Calculated properties

zinc hafnium oxide (Zn2HfO4) (Cmmm, #65) by HSE → calculated direct band gap 4.050 eV
intermetallic V3Ir5 (Amm2, #38) by HSE → calculated VBM–CBM gap 0.00 eV
digallium pentatelluride (Ga2Te5) (C2/m, #12) by r²SCAN+rVV10 → orientationally averaged effective hole mass (harmonic average) 0.286 m_e
MgZn2SSe2 (Cm) by HSEsol → calculated direct band gap 2.816 eV
titanium zirconium vanadium germanide (Ti2ZrVGe2) (P-4m2, #115), (001) plane strained biaxially by -1.5%, remaining dimensions unchanged by GGA-PBEsol → mean density of states in a window of roughly ±0.2 eV centred on E_F 0.830 states/eV per atom, E(ε) − E(0) 7.301 meV per atom, mean biaxial stress (tension positive) -5.019 GPa
AgGa2AsSe2 (I-4m2, #119) by vdW-DF-C09 → volume 24.6 Å³ per atom
Ge2Si2C (R3m, #160) by GGA-PBEsol → lowest optical phonon frequency at Γ (imaginary shown as negative) 45.05 1/cm
TiTaGaAl (Pmmm) by MACE-MPA-0 (machine-learned potential) → Voigt–Reuss–Hill shear modulus 66.10 GPa, VRH Young's modulus 172.2 GPa, Hill-averaged Poisson ratio 0.302, polycrystalline longitudinal sound velocity 5.266 km/s, polycrystalline shear wave velocity 2.802 km/s, θ_D^el 369.5 K